First-principles data

polar orthorhombic (Pca21) Hf0.5Zr0.5O2 with Gd on 12.5% of the cation sites and compensating vacancies on 3.12% of the O sites, clamped to the polar phase's (111) plane at 0% biaxial strain, in its own lowest orientation, one quasi-random Hf14Zr14Gd4O62 cell by r2SCAN+rVV10 → mean Bader charge of Gd 2.21 e, mean Bader charge of Hf 2.72 e, mean Bader charge of Zr 2.68 e, mean Bader charge of O -1.36 e
antipolar orthorhombic (Pbca) HfO2 with Gd on 12.5% of the cation sites and compensating vacancies on 3.12% of the O sites, clamped to the polar phase's (001) plane at -2% biaxial strain, in its own lowest orientation, one quasi-random Hf28Gd4O62 cell by r2SCAN+rVV10 → mean Bader charge of Gd 2.20 e, mean Bader charge of Hf 2.72 e, mean Bader charge of O -1.37 e